- gas-phase ion-pair formation e⁻ + InMe2(OCH2CF3) → InMe(OCH2CF3)⁺ + CH3⁻ + e⁻: PBE0-D3(BJ)//ωB97X-D3(BJ) (remark: not checked against measurements) thermodynamic threshold energy at 0 K 9.25 eV
- gas-phase dissociative ionization e⁻ + SiH2(NCMe) → SiH2 + MeCN⁺ + 2 e⁻, NCMe: acetonitrile: CCSD(T)//ωB97X-D3(BJ) (remark: not checked against measurements) thermodynamic threshold energy at 0 K 12.96 eV
- gas-phase dissociative ionization e⁻ + AlMe3(PH3) → AlMe3⁺ + PH3 + 2 e⁻: r2SCAN-D4//ωB97X-D3(BJ) (remark: not checked against measurements) thermodynamic threshold energy at 0 K 9.11 eV
- SO2⁻ + O dissociation channel of electron attachment to an isolated SO3 molecule: ωB97M-V//ωB97X-D3(BJ) (remark: not checked against measurements) thermodynamic threshold energy at 0 K 2.27 eV